Crystal; Space group; System; Method; Calculated VBM–CBM gap [eV]
Sc2InAuO6; P-1; -; DD-RSH-CAM; 4.31
In₂Sc₃ErN₆; P3m1; -; HSE06 hybrid DFT; 0.00
CdZnAg₂Au₄; I4/mmm; -; rev-vdW-DF2; 0.00
PtSrSb₂; Cmmm; -; HSE06 hybrid DFT; 0.00
Cd₃ZnBa₂Ge₄; C222; with the lattice vectors of Ba₂MgCd₃Ge₄; HSE06 hybrid DFT; 0.00
Zn₂Cu₂Ca₃P₄; P3̄m1; -; DFT-LDA; 0.00
LiBiOSe; P4/nmm; -; r2SCANh; 2.13
ScCl₃ (scandium chloride); R3̄; -; r2SCAN meta-GGA; 4.16
Li2SrTiO4; I-42m; on the lattice of Li2BaTiO4; sX-LDA; 6.12
PtRh₂MgB; P4/mmm; -; r2SCAN meta-GGA; 0.00
Ru₂Si; Fm3̄m; -; HSE06 hybrid DFT; 0.00
MoNb₄Ta; Cmmm; uniaxial strain ε = -1% along [100]; DFT (PBEsol); 0.00